Calculated properties

[r²SCAN] Σ35 (513)[11-2] symmetric tilt grain boundary in fcc Rh: minimum Rh-Rh distance = 2.50 Å